- hydroxylated (0001) slab of wurtzite ZnO (bridging OH: 5.6 nm⁻²), surface Zn atom (bonded to 3 O, and to I of the adsorbate; 1.4 Å below the adsorbate-free surface's top heavy atom) beside the adsorbed product of the step O-H* + SnI4 → O-SnI3* + HI, 0.92 nm⁻² coverage: r2SCAN+rVV10 (remark: the slab has an unscreened polarization field; the product may have lower forms) Zn-O bond length (min) 1.94 angstrom, longest Zn–O bond length 1.95 angstrom, distance from surface Zn to the bonded I atom of the adsorbate 2.72 angstrom